Calculated properties

Task: estimate the transition-state theory on optB88-vdW//r2SCAN+rVV10 (no better than guessing on published processes) result for the initial uptake of bis(ethylcyclopentadienyl)ruthenium after the inhibitor bis(dimethylamino)dimethylsilane (100 Pa; a full layer wherever it stays) on amorphous WO3 with 4.1 OH per nm² (a model of tungsten's native oxide) versus methylated amorphous SiO2 (a model of SiOCH), with 2.8 Si-CH3 and 1.4 OH per nm² (precursor at 10 Pa) (remark: r2SCAN+rVV10 missed its lab check on sticking probabilities; first steps on ideal surfaces, not a film's selectivity; one patch of a glass that a learned potential made; the slab may have a lower form; this approach missed its lab check on selectivity; uptake on SiOCH may be too high; uptake on oxidised W may be too low).
Answer: log₁₀(r(oxidised W)/r(SiOCH)), T = 150 °C -26.2, log₁₀(r(oxidised W)/r(SiOCH)), T = 250 °C -22.2 and log₁₀(r(oxidised W)/r(SiOCH)), T = 350 °C -19.4